First-principles data

Rb2CrPu3O12 in C2/m by r2SCAN+U -> magnetic moment on the chromium atom 2.24 Bohr magnetons
Fr2MnI6 in Fm-3m by r2SCAN+U+rVV10 -> magnetic moment on the manganese atom 4.16 Bohr magnetons, magnetic moment on the iodine atom -0.15 Bohr magnetons